At the PET-OMat-S (machine-learned potential) level, Sc3CoBC3 (space group Cm) (uniaxially strained by +1.5% along [100], zero transverse strain) shows a strain energy per atom of 2.385 meV/atom and an applied uniaxial stress (σ > 0 for tension) of 4.337 GPa.
At the r²SCAN level, MnCoPdNi (space group Pmm2) (+2.25% (100) biaxial strain) shows a magnetic moment per atom of 1.68 μB per atom.